DFT results

compound, system, functional, remark, result
amorphous Si3N4 with 4.3 NH2 and 4.3 NH per nm², "reaction N-H* + Hf(NMe2)4 → N-Hf(NMe2)3* + HNMe2 (Hf(NMe2)4 = tetrakis(dimethylamido)hafnium) at a full inhibitor layer of acetic acid (bound by AcOH + NH2* → C2H3O2* + NH3; 4.3 per nm²), 1.16 nm² cell, gas at 10 Pa", transition-state theory on HSE06-D3(BJ)//r²SCAN+rVV10, not checked against measurements; its edge-sharing tetrahedra may be unusually reactive; one patch of a glass that a learned potential made; the slab has a lower form; with estimated vibrations, "log10 of the net turnover frequency in s⁻¹ at 150 °C, neglecting competing reactions -14.8; log10 of the net turnover frequency in s⁻¹ at 250 °C, neglecting competing reactions -13.2; log10 of the net turnover frequency in s⁻¹ at 350 °C, neglecting competing reactions -12.0"
amorphous HfO₂ with 6.7×10¹⁴ OH/cm², "reaction OH* + aniline → NHPh* + H2O, 1.19 nm² cell, gas at 10 Pa", transition-state theory on ωB97M-V//r²SCAN+rVV10, r2SCAN+rVV10 missed its lab check on sticking probabilities; one patch of a glass that a learned potential made, "log10 of the net turnover frequency in s⁻¹ at 150 °C, neglecting competing reactions -2.3; log10 of the net turnover frequency in s⁻¹ at 250 °C, neglecting competing reactions 0.6; log10 of the net turnover frequency in s⁻¹ at 350 °C, neglecting competing reactions 1.0; log10 of the net turnover frequency in s⁻¹ at 450 °C, neglecting competing reactions 1.0"
clean (100) surface of TiN, "reaction Ru(PhEt)(Et-chd) → Ru(PhEt)* + Et-chd* (Ru(PhEt)(Et-chd) = (1-ethyl-1,4-cyclohexadiene)(ethylbenzene)ruthenium) at a full inhibitor layer of butanal (bound by butanal → C4H7O* + ½ H2; 5.6 per nm²), less one molecule per cell,, 1.78 nm² cell, gas at 10 Pa", transition-state theory on rev-vdW-DF2//r²SCAN+rVV10, "not checked against measurements; a structure isn't fully relaxed; from a constrained structure, not a true saddle; the final products' energy is unknown; with estimated vibrations", "log10 of the net turnover frequency in s⁻¹ at 150 °C, neglecting competing reactions -57.5; log10 of the net turnover frequency in s⁻¹ at 250 °C, neglecting competing reactions -46.7; log10 of the net turnover frequency in s⁻¹ at 350 °C, neglecting competing reactions -39.4"
amorphous SiO2 with 4.1 OH per nm², "reaction O-H* + Ru(EtCp)2 → O-Ru(EtCp)* + EtCpH (Ru(EtCp)2 = bis(ethylcyclopentadienyl)ruthenium) at a full inhibitor layer of bis(dimethylamino)dimethylsilane (bound by SiMe2(NMe2)2 + H* → SiC4H12N* + C2H7N; 2.1 per nm²), less one molecule per cell,, 1.45 nm² cell, gas at 10 Pa", transition-state theory on rev-vdW-DF2//r²SCAN+rVV10, not checked against measurements; one patch of a glass that a learned potential made; the reference layer relaxed to a lower form; the slab has a lower form; with estimated vibrations, "log10 of the net turnover frequency in s⁻¹ at 150 °C, neglecting competing reactions -23.9; log10 of the net turnover frequency in s⁻¹ at 250 °C, neglecting competing reactions -19.1; log10 of the net turnover frequency in s⁻¹ at 350 °C, neglecting competing reactions -15.8"
amorphous Al₂O₃ with 7.2×10¹⁴ OH/cm², "reaction O-H* + AlMe2(OiPr) → O-AlMe(OiPr)* + CH4 (AlMe2(OiPr) = isopropoxodimethylaluminium) at a full inhibitor layer of (dimethylamino)trimethylsilane (bound by SiMe3(NMe2) + H* → SiC3H9* + C2H7N; 2.7 per nm²), 1.11 nm² cell, gas at 10 Pa", transition-state theory on ωB97M-V//r²SCAN+rVV10, not checked against measurements; one patch of a glass that a learned potential made; the slab has a lower form; with estimated vibrations, "log10 of the net turnover frequency in s⁻¹ at 150 °C, neglecting competing reactions -4.2; log10 of the net turnover frequency in s⁻¹ at 250 °C, neglecting competing reactions -4.5; log10 of the net turnover frequency in s⁻¹ at 350 °C, neglecting competing reactions -4.7"
"amorphous WO₃, OH coverage 4.1 nm⁻² (native WOx model)", "reaction OH* + Hacac → acac* + H2O (Hacac = acetylacetone (enol)), 1.46 nm² cell, gas at 10 Pa", transition-state theory on r²SCAN+rVV10, this method missed its lab check on sticking probabilities; one patch of a glass that a learned potential made; other bonds change too; with estimated vibrations, "log10 of the net turnover frequency in s⁻¹ at 150 °C, neglecting competing reactions -6.7; log10 of the net turnover frequency in s⁻¹ at 250 °C, neglecting competing reactions -5.3; log10 of the net turnover frequency in s⁻¹ at 350 °C, neglecting competing reactions -4.5; log10 of the net turnover frequency in s⁻¹ at 450 °C, neglecting competing reactions -4.0"
clean (110) surface of molybdenum, "reaction MoCl5 → MoCl5* (between the inhibitors) at a full inhibitor layer of 1-hexyne (bound by BuCCH → C6H9* + ½ H2; 5.9 per nm²), less one molecule per cell,, 1.54 nm² cell, gas at 10 Pa", transition-state theory on rev-vdW-DF2//r²SCAN+rVV10, "not checked against measurements; from a constrained structure, not a true saddle; the adsorbed precursor is ionized, so this holds only at about one per cell; the product can fall back, so it assumes a further step that takes 1 s; the top may be a constrained point on the way into the layer; with estimated vibrations", "log10 of the net turnover frequency in s⁻¹ at 250 °C, neglecting competing reactions -1.0; log10 of the net turnover frequency in s⁻¹ at 400 °C, neglecting competing reactions -3.9; log10 of the net turnover frequency in s⁻¹ at 550 °C, neglecting competing reactions -5.8"
clean (0001) surface of ruthenium, "reaction Hf(NMe2)4 → Hf(NMe2)3* + NMe2* (Hf(NMe2)4 = tetrakis(dimethylamido)hafnium) at a full inhibitor layer of pivalic acid (bound by tBuCOOH → C5H9O2* + ½ H2; 3.8 per nm²), 1.57 nm² cell, gas at 10 Pa", transition-state theory on optB88-vdW//r²SCAN+rVV10, "not checked against measurements; from a constrained structure, not a true saddle; the final products' energy is unknown; with estimated vibrations", "log10 of the net turnover frequency in s⁻¹ at 150 °C, neglecting competing reactions -58.7; log10 of the net turnover frequency in s⁻¹ at 250 °C, neglecting competing reactions -48.8; log10 of the net turnover frequency in s⁻¹ at 350 °C, neglecting competing reactions -42.0"
clean (110) surface of tungsten, "reaction Mo(NMe2)4 → Mo(NMe2)3* + NMe2* (Mo(NMe2)4 = tetrakis(dimethylamido)molybdenum) at a full inhibitor layer of acetylacetone (enol) (bound by Hacac → C5H7O2* + ½ H2; 2.7 per nm²), 1.48 nm² cell, gas at 10 Pa", transition-state theory on rev-vdW-DF2//r²SCAN+rVV10, "not checked against measurements; a structure isn't fully relaxed; from a constrained structure, not a true saddle; its electronic state is in doubt; the final products' energy is unknown; the inhibitors move aside, over an unknown barrier; with estimated vibrations", "log10 of the net turnover frequency in s⁻¹ at 150 °C, neglecting competing reactions -68.6; log10 of the net turnover frequency in s⁻¹ at 250 °C, neglecting competing reactions -56.7; log10 of the net turnover frequency in s⁻¹ at 350 °C, neglecting competing reactions -48.5"
"amorphous MoO₃ with an OH density of 4.1 nm⁻², as a model of native Mo oxide", "reaction O-H* + MoOF4 → O-MoOF3* + HF, 1.46 nm² cell, gas at 10 Pa", transition-state theory on optB88-vdW//r²SCAN+rVV10, "r2SCAN+rVV10 missed its lab check on sticking probabilities; a lower path may exist; from a constrained structure, not a true saddle; one patch of a glass that a learned potential made; other bonds change too; the product isn't quite the equation's; with estimated vibrations", "log10 of the net turnover frequency in s⁻¹ at 150 °C, neglecting competing reactions 2.0; log10 of the net turnover frequency in s⁻¹ at 250 °C, neglecting competing reactions 2.2; log10 of the net turnover frequency in s⁻¹ at 350 °C, neglecting competing reactions 2.2; log10 of the net turnover frequency in s⁻¹ at 450 °C, neglecting competing reactions 2.1"
amorphous Ta₂O₅ with 4.7×10¹⁴ OH/cm², "reaction O-[C5H13O2Si]* + MoO2Cl2 → O-MoOCl2(O[C5H13O2Si])* at a full inhibitor layer of trimethoxy(propyl)silane (bound by Si(nPr)(OMe)3 + H* → SiC5H13O2* + CH4O; 1.6 per nm²), 1.27 nm² cell, gas at 10 Pa", transition-state theory on r²SCAN+rVV10, "not checked against measurements; one patch of a glass that a learned potential made; the product can fall back, so it assumes a further step that takes 1 s; the slab has a lower form; with estimated vibrations", "log10 of the net turnover frequency in s⁻¹ at 250 °C, neglecting competing reactions -7.6; log10 of the net turnover frequency in s⁻¹ at 400 °C, neglecting competing reactions -9.0; log10 of the net turnover frequency in s⁻¹ at 550 °C, neglecting competing reactions -9.8"
amorphous TiO₂ with 4.1×10¹⁴ OH/cm², "reaction MoCl5 → MoCl4* + Cl* at a full inhibitor layer of butylphosphonic acid (bound by BuPO3H2 + OH* → PC4H10O3* + H2O; 3.4 per nm²), less one molecule per cell,, 1.46 nm² cell, gas at 10 Pa", transition-state theory on HSE06-D3(BJ)//r²SCAN+rVV10, "not checked against measurements; from a constrained structure, not a true saddle; one patch of a glass that a learned potential made; the product can fall back, so it assumes a further step that takes 1 s; the reference layer relaxed to a lower form; with estimated vibrations", "log10 of the net turnover frequency in s⁻¹ at 250 °C, neglecting competing reactions -5.2; log10 of the net turnover frequency in s⁻¹ at 400 °C, neglecting competing reactions -7.2; log10 of the net turnover frequency in s⁻¹ at 550 °C, neglecting competing reactions -8.4"
H-terminated 4H-SiC(0001) (one H per surface Si atom), "reaction Si-H* + SiMe3(NMe2) → Si-SiMe3* + HNMe2 (SiMe3(NMe2) = (dimethylamino)trimethylsilane), 0.98 nm² cell, gas at 10 Pa", transition-state theory on r²SCAN+rVV10, this method missed its lab check on sticking probabilities; on the hexagonally stacked one of this polytype's two terraces, "log10 of the net turnover frequency in s⁻¹ at 150 °C, neglecting competing reactions -33.1; log10 of the net turnover frequency in s⁻¹ at 250 °C, neglecting competing reactions -27.2; log10 of the net turnover frequency in s⁻¹ at 350 °C, neglecting competing reactions -23.3; log10 of the net turnover frequency in s⁻¹ at 450 °C, neglecting competing reactions -20.4"
clean (111) surface of copper, "reaction AlMe2(OiPr) → AlMe(OiPr)* + Me* (AlMe2(OiPr) = isopropoxodimethylaluminium) at a full inhibitor layer of acetylacetone (enol) (bound by Hacac → C5H7O2* + ½ H2; 2.7 per nm²), 1.48 nm² cell, gas at 10 Pa", transition-state theory on optB88-vdW//r²SCAN+rVV10, "not checked against measurements; from a constrained structure, not a true saddle; the inhibitors move aside, over an unknown barrier; the product can fall back, so it assumes a further step that takes 1 s; the top may be a constrained point on the way into the layer; with estimated vibrations", "log10 of the net turnover frequency in s⁻¹ at 150 °C, neglecting competing reactions -4.4; log10 of the net turnover frequency in s⁻¹ at 250 °C, neglecting competing reactions -2.9; log10 of the net turnover frequency in s⁻¹ at 350 °C, neglecting competing reactions -4.4"